Simulation summary

Cr8Al [I4/mmm], -1% uniaxial strain along [001]
functional: r2SCAN
calculated band gap: 0.00 eV